With r²SCAN+U, we obtain for CoVO3 (P-1, #2) a rms displacement at 298 K (O, a) of 0.070 Å, a rms displacement at 298 K (O, b) of 0.072 Å and a rms displacement at 298 K (O, c) of 0.076 Å. Calculations on HoBi2O4Cl (P4/mmm) with DFT (r2SCAN) yield a rms displacement at 298 K (Ho, c) of 0.087 Å, a rms displacement at 298 K (Ho, perpendicular to c) of 0.069 Å, a rms displacement at 298 K (Bi, c) of 0.076 Å, a rms displacement at 298 K (Bi, perpendicular to c) of 0.073 Å, a rms displacement at 298 K (O, c) of 0.094 Å and a rms displacement at 298 K (O, perpendicular to c) of 0.078 Å. Calculations on Ba2CuWO6 (I4/mmm, #139) with DFT (r2SCAN) yield a rms displacement at 298 K (Ba, c) of 0.089 Å, a rms displacement at 298 K (Ba, perpendicular to c) of 0.076 Å, a rms displacement at 298 K (Cu, c) of 0.097 Å, a rms displacement at 298 K (Cu, perpendicular to c) of 0.062 Å, a rms displacement at 298 K (W, c) of 0.061 Å and a rms displacement at 298 K (W, perpendicular to c) of 0.057 Å. Calculations on YCoTeO6 (P-31c) with r²SCAN+U yield a rms displacement at 298 K (O, c) of 0.077 Å and a rms displacement at 298 K (O, perpendicular to c) of 0.072 Å.